Formula, System, Functional, Remark, Result
vacuum-separated ZrO2 (111) slab containing 8 cation planes and constructed from the non-centrosymmetric orthorhombic structure (space group Pca2_1), "polar axis: c, surface substitution: one O by 2 F, substitutions per face: 4, cell area: 46 Å²", LDA on r2SCAN+rVV10 geometries, not checked against measurements, total energy of the corresponding bulk phase relative to the bulk m-phase (P21/c) 40.1 meV per cation; vacuum level difference between the polar faces (positive minus negative) -1.74 eV
isolated slab with 8 metal-atom layers built from bulk P42/nmc Hf0.5Zr0.5O2 in the (110) orientation, "indexed with a = 3.6 Å, b = 3.6 Å, c = 5.2 Å, Hf and Zr on alternating planes, each surface with 2 × (2 F in place of one O) per 26 Å²", r2SCAN on r2SCAN+rVV10 geometries, not checked against measurements, total energy of the corresponding bulk phase relative to the bulk m-phase (P21/c) 114.1 meV per cation
vacuum-separated HfO2 (111) slab containing 5 cation planes and constructed from the non-centrosymmetric orthorhombic structure (space group Pca2_1), "polar axis: c, adsorbed HCl: 3 per face, cell area: 45 Å²", r2SCAN+rVV10, not checked against measurements, total energy of the corresponding bulk phase relative to the bulk m-phase (P21/c) 44.8 meV per cation